Crystal  Space group  Case  Theory  Remark  Result
dissociative electron attachment to gas-phase MoO(NH$_2$) producing MoO⁻ and NH$_2$  -  -  ωB97M-V//ωB97X-D3(BJ)  not checked against measurements; a ground state's spin is unsure  thermochemical threshold energy at 0 K 2.83 eV
clean Ru(0001)  -  reaction HfCp(NMe2)3 → C11H22HfN3* + H* (by C-H scission; HfCp(NMe2)3 = (cyclopentadienyl)tris(dimethylamido)hafnium) at a full inhibitor layer of pivalic acid (bound by tBuCOOH → C5H9O2* + ½ H2; 3.8 per nm²), surface cell area 1.57 nm²  r²SCAN+rVV10  not checked against measurements  transition-state energy (relative to the separated reactants) 1.43 eV; activation barrier (from the adsorbed state) 2.07 eV; shift of the transition-state energy by the inhibitor (inhibited less uninhibited surface, each at its best site) 4.48 eV
amorphous InGaZnO4 of low density (5.24 g/cm³)  -  O atom (bonded to 1 In, 1 Ga and 1 Zn; 2.63 Å from the defect) at interstitial H (charge -1; as H on metal; nearest metals Zn at 1.6 Å, Zn at 1.7 Å, Ga at 3.0 Å, In at 3.1 Å and Zn at 3.1 Å)  LAK on r²SCAN geometries  such values missed their lab check; a learned potential made the glass; usually not the lowest form at this charge; includes a lasting rearrangement of the glass  quadrupole coupling C_Q of ¹⁷O 4.68 MHz
alpha-quartz silica  -  F at an interstitial site, charge -1, C1 symmetry, atom: the defect's F, with 1 Si as neighbours  r²SCAN  -  single-atom (Einstein) wavenumber (stiffest axis, with all other atoms held) 535 cm-1; single-atom (Einstein) wavenumber (middle axis, with all other atoms held) 353 cm-1; single-atom (Einstein) wavenumber (softest axis, with all other atoms held) 287 cm-1
Al$_8$Cu$_4$Ca  I4/mmm  crystal structure from r2SCAN  r²SCAN  -  mean Fermi velocity 8.11 ×10⁵ m/s
an isolated pair of neutral Na and Al atoms  -  lowest electronic state found  scalar-relativistic r²SCAN  -  highest occupied orbital energy (0.35 Å apart) -8.03 eV; highest occupied orbital energy (0.4 Å apart) -7.35 eV; highest occupied orbital energy (0.45 Å apart) -6.78 eV; highest occupied orbital energy (0.5 Å apart) -6.33 eV; highest occupied orbital energy (0.6 Å apart) -5.01 eV; highest occupied orbital energy (0.7 Å apart) -4.42 eV
Si(111), with one OH on each top Si atom  -  Cl atom (in Cl3Hf; bonded to Hf; one of 3 alike) of the adsorbed product of the step O-H* + HfCl4 → O-HfCl3* + HCl, coverage 0.87 per nm²  HSE06 ΔSCF on r²SCAN+rVV10 geometries  its lab check passed, but had no case like this; an idealized termination; the product may have lower forms  core-level Cl 2p3/2 binding energy (from the vacuum level of the adsorbate-free surface, calibrated to one measured line) 203.01 eV
hydroxylated m-HfO$_2$(001) surface at a bridging OH coverage of 7.6 nm⁻²  -  band of the Hf-Cl stretch of Cl bonded to Hf (2 modes per cell) at the reacting site after the step O-H* + HfCl4 → O-HfCl3* + HCl, 1.1 nm² surface cell  rev-vdW-DF2  such values missed their lab check in r2SCAN+rVV10; the product may have lower forms  harmonic wavenumber (intensity-weighted mean) 325 cm-1
4H-silicon carbide  P6$_3$mc  H at an interstitial site neighboring a vanadium-on-Si substitution, 4H host, defect with charge +2 and trigonal C3v symmetry  HSE06 at r²SCAN's lattice  further local modes may be missing  bond length H-C (at the defect) 1.089 Å
HCOOH(ads) → HCO(ads) + OH(ads) on Cl-covered Mo(110), initial Cl coverage 8.9 atoms nm⁻²  -  supercell area of 1.12 nm²  optB88-vdW//rev-vdW-DF2  not checked against measurements; the layer rearranges into a higher form than its reference, and a lower one may exist  reaction energy (each species adsorbed separately) -0.58 eV
NaCl-type GaN with Zr on 12.5% of cation sites, compensated by 4.17% cation-site vacancies  -  no applied stress, one SQS realization with cell contents Ga$_{40}$Zr$_6$N$_{48}$  HSE06 on r²SCAN+rVV10 geometries  the same calculation in r2SCAN+rVV10 missed its lab check  energy relative to the wurtzite phase 640.9 meV per formula unit
Ruddlesden-Popper Sr$_3$Ti$_2$O$_7$ supercell (2 f.u.) in which Ba replaces 4 of the Sr atoms  -  lowest arrangement found, stress-free, space group Fmm2, the ideal Ruddlesden-Popper cell's axes a ≤ b  PBEsol on r²SCAN+rVV10 geometries  this method missed its lab check  optical permittivity along a 5.59; optical permittivity along b 5.59; optical permittivity along c 5.39
hydroxylated monoclinic ZrO$_2$ ($\bar{1}$11) surface with a bridging OH density of 4.5 nm⁻²  -  reaction O-H* + Ru(EtCp)2 → O-Ru(EtCp)* + EtCpH (Ru(EtCp)2 = bis(ethylcyclopentadienyl)ruthenium) at a full inhibitor layer of aniline (bound by aniline + OH* → C6H6N* + H2O; 2.3 per nm²), less one molecule per cell,, surface cell area 1.33 nm²  r²SCAN+rVV10  not checked against measurements  reaction energy (from the separated reactants to the adsorbed products) 0.65 eV
hydroxylated α-Al$_2$O$_3$(0001) surface with 15.3 bridging OH groups per nm²  -  band of the symmetric Mo-F stretch of F bonded to Mo (mixed with the Al-O stretch of OH bonded to two Al; bend of OH bonded to two Al; one mode per cell) at the reacting site after the step O-H* + MoF6 → O-MoF5* + HF, 1.4 nm² surface cell  PBEsol  the product may have lower forms  mean length of the stretching bonds 1.866 Å
w-Al$_{0.67}$Sc$_{0.33}$N:Ga with Ga at 16.7% of cation sites  -  (0001) film, in-plane biaxial strain +2%, a single quasi-random Al$_{24}$Sc$_{16}$Ga$_8$N$_{48}$ configuration  r²SCAN+rVV10  the same calculation in HSE06 missed its lab check  calculated band gap (counting any defect levels) 3.2 eV
interstitial Ru in amorphous Si$_4$O$_5$N$_2$  -  -1 charge state, Fermi level at the middle of the gap, averaged over supercells using the most stable site in each  DD-PBE0 on r²SCAN geometries  not checked against measurements; a learned potential made the glass  solution energy (against a free Ru atom) -1.38 eV
amorphous gallium zinc oxide (2:1 Ga:Zn) with one O replaced by F  -  on a threefold O site with Ga neighbors at 1.84, 1.86 and 1.89 Å in the pristine host, Fermi energy at the conduction band edge, with respect to ½F$_2$ and ½O$_2$  HSE06  a learned potential made the glass; not checked against measurements; one site in one model; includes a lasting rearrangement of the glass  formation energy (charge -1) 1.44 eV
Y5Si3C  P63/mcm  r2SCAN structure  r²SCAN  -  mean Fermi velocity 2.30 ×10⁵ m/s
Ga$_2$O$_3$ in the amorphous state  -  O atom (bonded to 3 Ga; 2.74 Å from the defect) at interstitial H (charge +1; as a hydroxyl; nearest metals Ga at 2.4 Å, Ga at 2.5 Å, Ga at 3.0 Å, Ga at 3.3 Å and Ga at 3.4 Å)  r²SCAN  not checked against measurements; a learned potential made the glass; without the cell's charged background, about 0.2 eV higher per unit of positive charge; with the core hole its sign may differ  initial-state O 1s binding-energy shift (relative to its element's mean in the defect-free film) 0.28 eV; initial-state O 1s binding-energy shift (relative to the same atom without the defect) 0.02 eV
electron-induced loss of a singly charged hydrogen cation from gas-phase SiH$_2$I leaving neutral SiHI and 2 free electrons  -  -  ωB97M-V//ωB97X-D3(BJ)  not checked against measurements  thermochemical threshold energy at 0 K 15.84 eV
N on O's site in amorphous In-Ga-Zn oxide (In:Ga:Zn = 1:1:4)  -  charge +1, as N bonded to an O, with O bonded to Zn at 1.96 Å, Zn at 1.96 Å, In at 2.55 Å, and N bonded to Zn at 1.97 Å, Zn at 2.01 Å, In at 2.15 Å  r²SCAN  a learned potential made the glass  O-N bond length 1.568 Å; highest harmonic wavenumber of the defect's atoms, with the host held 711 cm-1; Bader charge of that O -0.92 e; Bader charge of that N -0.88 e
the gas-phase dissociation TiCl(NMe2)2 → Ti(NMe2)2 + Cl  -  -  r²SCAN-D4//ωB97X-D3(BJ)  not checked against measurements  bond dissociation energy at 0 K 5.13 eV
gaseous SiCl2(NHMe2)  -  name: dichloro(dimethylamine)silicon  ωB97M-V//ωB97X-D3(BJ)  -  Si 3s share of the orbital emptied by vertical ionization 32 %; Si 3p share of the orbital emptied by vertical ionization 31 %; Cl 3p share of the orbital emptied by vertical ionization 27 %; root-mean-square radius of the orbital emptied by vertical ionization 1.9 Å
gas-phase dissociation CoCl2(tmeda) → CoCl2 + tmeda  -  tmeda: tetramethylethylenediamine  r²SCAN-D4//ωB97X-D3(BJ)  not checked against measurements  bond dissociation energy at 0 K 2.23 eV
lone Ga atom on free-standing graphene with a V3 trivacancy  -  -  HSE06+rVV10 on r²SCAN+rVV10 geometries  not checked against measurements; the path didn't fully converge; leaving the opening costs more  barrier to pass through the sheet from its deepest site 2.24 eV
C at the symmetric Σ7 [$\bar{1}$11] tilt grain boundary on the (321) plane in bcc W  -  lowest-energy site, one solute atom per 0.94 nm²  r²SCAN  -  shortest C-W distance from the solute 2.08 Å; Bader charge of the C solute -1.52 e; Voronoi volume of the C solute 11.9 Å³
bare NiSi(010), in the setting Pnma, whose b is the shortest axis  -  intact adsorbed N2H4, coverage 0.89 per nm²  r²SCAN on r²SCAN+rVV10 geometries  the thin slab distorts; the surface is metastable, as it has a lower form; at best metastable, as a reacted form is lower  work function with the adsorbate 4.33 eV
gas-phase dissociation GaPhCl2 → GaPhCl + Cl  -  -  ωB97M-V//ωB97X-D3(BJ)  not checked against measurements  bond dissociation energy at 0 K 4.42 eV
gas-phase dissociation SiF3(NH3)⁻ (in loosely held pieces) → SiF2(NH3)⁻ (as loosely held pieces) + F  -  -  ωB97M-V//ωB97X-D3(BJ)  not checked against measurements  dissociation energy at 0 K 6.65 eV
gas-phase reaction RhCp(C2H4)2 → RhCp(C2H4) + C2H4  -  -  a collision-limit estimate on CCSD(T)//PBE0-D3(BJ)  not checked against measurements  log10 of an upper bound on the high-pressure rate constant in s⁻¹ (200 °C) -0.9; log10 of an upper bound on the high-pressure rate constant in s⁻¹ (300 °C) 2.4; log10 of an upper bound on the high-pressure rate constant in s⁻¹ (400 °C) 4.7
post-reaction complex for the gas-phase ligand metathesis TiCl$_4$ + AlI$_3$ → TiCl$_3$I + AlClI$_2$  -  2S+1 = 1  ωB97X-D3(BJ)  -  Al-Cl distance (bond that the reaction forms) 2.22 Å; Al-Cl Mayer bond order (bond that the reaction forms) 0.74
bare CoSi2(111), ending in a Si-Co-Si trilayer  -  N atom (bonded to 2 C and Si, and to Si of the surface) of intact adsorbed SiMe3(NMe2), coverage 0.91 per nm²  r²SCAN+rVV10  -  bond length N-C 1.49 Å; bond length N-Si 1.86 Å; bond length N-Si (to the surface) 2.07 Å; height above the adsorbate-free surface's top heavy atom 2.3 Å